Simulation summary

Q: What does r²SCAN give for an Os<sub>3</sub>Be/a-Al<sub>2</sub>O<sub>3</sub> stack (remark: a learned potential made the glass; this method failed a lab check: effective work function on HfO₂)?
A: The effective work function is 4.269 eV.